Simulation summary

one-shot HSE06 on r²SCAN+rVV10 orbitals and geometries run on freestanding (111)-oriented monoclinic Hf₀.₅Zr₀.₅O₂ (P21/c) thin film with a thickness of 5 cation layers, alternating Hf and Zr planes, 2 O per surface per 49 Å² cell replaced by 2 F each (remark: not checked against measurements; the k-mesh can miss a band edge) finished: electron affinity (E_vac − bulk EC), higher-E_vac face = 3.80 eV, electron affinity (EA) based on the bulk conduction band edge, on the side where the vacuum level is lower = 3.75 eV
HSE06 on r²SCAN+rVV10 geometries run on free-standing ZrO₂ slab (parent phase: polar orthorhombic Pca21, orientation: (111), cation layers: 3), c as polar axis, positive polar surface functionalized with OH⁻ and negative one with H⁺, areal density 1 per 46 Å² each (remark: not checked against measurements; sensitive to the arrangement of H; the k-mesh can miss a band edge) finished: Eea relative to the bulk conduction-band edge (positively polarised face) = 2.12 eV, Eea relative to the bulk conduction-band edge (negatively polarised face) = 1.76 eV
HSE06 on r²SCAN+rVV10 geometries run on freestanding (001)-oriented monoclinic HfO₂ (P21/c) thin film with a thickness of 6 cation layers, with 3 adsorbed H₂O per face in a 26 Å² surface unit cell (remark: not checked against measurements; some molecules are loosely bound and turn easily; sensitive to the arrangement of H; the k-mesh can miss a band edge) finished: E_vac − E_CBM(bulk) averaged over both faces = 2.09 eV
r²SCAN+rVV10 run on a free-standing (10-10) film of 6 cation layers cut from wurtzite (P63mc) GaN, in-plane lattice relaxed, with areas as cut, bare (remark: not checked against measurements; the k-mesh can miss a band edge) finished: E_vac − E_CBM(bulk) averaged over both faces = 3.76 eV
one-shot HSE06 on r²SCAN+rVV10 orbitals and geometries run on (001)-cut slab of alpha-PbO₂-type TiO₂ (Pbcn) with 5 cationic layers and vacuum on both sides, indices based on a 4.5 × 5.5 × 4.9 Å unit cell, bare surfaces (remark: not checked against measurements; one-shot gaps come out too wide in this compound; the k-mesh can miss a band edge) finished: E_vac − E_CBM(bulk) averaged over both faces = 3.40 eV
r²SCAN+rVV10 run on freestanding (0001)-oriented film of wurtzite ZnO (P63mc, 6 cation layers thick), (2×2) cell, NH₂⁻(ads) on the (+) face, H⁺(ads) on the (−) face, 2 of each per 36 Å² (remark: not checked against measurements; sensitive to the arrangement of H; the k-mesh can miss a band edge) finished: Eea relative to the bulk conduction-band edge (positively polarised face) = 3.46 eV, Eea relative to the bulk conduction-band edge (negatively polarised face) = 3.66 eV
one-shot HSE06 on r²SCAN+rVV10 orbitals and geometries run on free-standing (110) film of 16 cation layers cut from zinc blende (F-43m) AlN, indices based on a 4.4 × 4.4 × 4.4 Å unit cell, bare surfaces (remark: not checked against measurements; the k-mesh can miss a band edge) finished: E_vac − E_CBM(bulk) averaged over both faces = 2.54 eV
one-shot HSE06 on r²SCAN+rVV10 orbitals and geometries run on unsupported 4-cation-layer slab model of the rutile (P42/mnm) SnO₂ (101) surface, before adsorption (remark: not checked against measurements; a one-shot gap may be too wide; the k-mesh can miss a band edge) finished: E_vac − E_CBM(bulk) averaged over both faces = 5.89 eV
r²SCAN+rVV10 run on (100) slab in vacuum with 5 cation layers cleaved from bulk rock-salt MgO (space group Fm-3m), before adsorption (remark: not checked against measurements; the k-mesh can miss a band edge) finished: E_vac − E_CBM(bulk) averaged over both faces = -0.29 eV
one-shot HSE06 on r²SCAN+rVV10 orbitals and geometries run on unsupported (0001) slab of corundum-type α-Al₂O₃ (space group R3̄c) containing 8 cation layers, orientation given for a 4.8 × 4.8 × 13.0 Å bulk cell, excess oxygen bound as peroxide, 1 O per 20 Å² cell on each surface (remark: not checked against measurements; the k-mesh can miss a band edge) finished: E_vac − E_CBM(bulk) averaged over both faces = 0.26 eV